Computed values

As<sub>2</sub>Be (space group #15), pressurized to 8 GPa by HSE06 => volume per atom 17.2 A^3/atom